compound	space group	case	method	result
Sn4CuAu3	P2/m, monoclinic	under uniaxial strain of -3% in the [001] direction, other dimensions fixed	GGA-PBEsol	density of states N(E) averaged over approximately E_F ± 0.2 eV 0.318 states/eV per atom; elastic strain energy 7.715 meV/atom; uniaxial normal stress (compression negative) -3.909 GPa
Pt2IrPd3Ge3	Pm, monoclinic	-3% (010) biaxial strain	GGA-PBEsol	density of states N(E) averaged over approximately E_F ± 0.2 eV 0.302 states/eV per atom; average in-plane stress (σ_xx + σ_yy)/2 (tensile > 0) -6.674 GPa
CdHgBa2O4	P4/mmm, tetragonal	-	PBE+D3(BJ)	density of states N(E) averaged over approximately E_F ± 0.2 eV 0.150 states/eV per atom
Bi2Sn2Ni3	C2/m, monoclinic	biaxially strained by +4.5% in the (001) plane, cell otherwise fixed	GGA-PBEsol	density of states N(E) averaged over approximately E_F ± 0.2 eV 0.547 states/eV per atom; elastic strain energy 44.55 meV/atom; average in-plane stress (σ_xx + σ_yy)/2 (tensile > 0) 7.445 GPa
D022 Pd3Ta	I4/mmm, tetragonal	-	optB88-vdW	density of states N(E) averaged over approximately E_F ± 0.2 eV 0.382 states/eV per atom; average band velocity magnitude at E_F 5.142 10⁵ m/s
AlNi6Pd	P4/mmm, tetragonal	+0.8% (001) biaxial strain	GGA-PBEsol	density of states N(E) averaged over approximately E_F ± 0.2 eV 1.293 states/eV per atom; near-E_F spin polarization -58.80 %; maximum local spin moment 0.518 μ_B; elastic strain energy 0.802 meV/atom; average in-plane stress (σ_xx + σ_yy)/2 (tensile > 0) 1.704 GPa
PbSnAsBi	R3m	-	AM05	density of states N(E) averaged over approximately E_F ± 0.2 eV 0.384 states/eV per atom; average band velocity magnitude at E_F 6.743 10⁵ m/s
HgMg3	Pm-3m, cubic	-	GGA-PBE	density of states N(E) averaged over approximately E_F ± 0.2 eV 0.394 states/eV per atom; average band velocity magnitude at E_F 11.06 10⁵ m/s
Nb4HfN5	Immm, orthorhombic	-	GGA-PBEsol	density of states N(E) averaged over approximately E_F ± 0.2 eV 0.347 states/eV per atom
VTi3Si2Ge2	Pmmm, orthorhombic	-	revPBE	density of states N(E) averaged over approximately E_F ± 0.2 eV 0.674 states/eV per atom
Ge2InSbTe5	P3m1, trigonal	ε_[1-100] = +1.6%, uniaxial	r2SCAN+rVV10	density of states N(E) averaged over approximately E_F ± 0.2 eV 0.269 states/eV per atom; elastic strain energy 1.133 meV/atom; uniaxial normal stress (compression negative) 0.825 GPa
Sn2CuCo	P-6m2, hexagonal	ε_[11-20] = -1%, uniaxial	DFT-LDA	density of states N(E) averaged over approximately E_F ± 0.2 eV 0.715 states/eV per atom; elastic strain energy 0.570 meV/atom; uniaxial normal stress (compression negative) -0.968 GPa